DFT results

Formula & Space group & Case & Theory & Result \\
\hline
B7N6P & R3m & - & HSE & volume 7 Å³ per atom \\
AsIn$_2$N & P4/mmm, tetragonal & under 4 GPa & HSE & lowest optical phonon at the zone centre (negative if imaginary) -186.2 cm⁻¹ \\